DFT results

Within MS0, VRu2Ga [P42/mmc] is found to have a volume per atom of 13 Å3/atom.
Within PBEsol, Sc8Te3Se9 [C2] is found to have a volume per atom of 24 Å3/atom.
Within PBEsol, Pb3SiO [Pm-3m] is found to have a volume per atom of 24 Å3/atom.
AlGaIn2P4 [R3m] (+0.8% biaxial strain parallel to (0001)) was studied in GFN1-xTB (tight binding), where its volume per atom equals 24 Å3/atom.
Within r²SCAN+D4, C5H5FIN [P21/m] is found to have a volume per atom of 14 Å3/atom.
YGe2 [Cmcm] was studied in PBEsol, where its volume per atom equals 21 Å3/atom.
Al2Ga2NAs3 [P-4m2] was studied in SevenNet-l3i5 (machine-learned potential), where its volume per atom equals 20 Å3/atom.
Pd3CoHf8 [P4/mmm] was studied in MACE-MPA-0 (machine-learned potential), where its volume per atom equals 19 Å3/atom.